Computed values

ordered Hf$_{0.375}$Zr$_{0.625}$N (P$\bar{1}$), neutral vacancy on the N sublattice (site 2 of 4), supercell of 32 atoms
functional: DFT-HSE06
electronic density of states near the Fermi level (within about 0.4 eV): 0.275 states/eV per atom

KCdBiCl6 (P312)
functional: DFT-HSE06
theoretical max. energy gap near E$_{F}$: 4.956 eV
theoretical HOMO-LUMO gap: 4.956 eV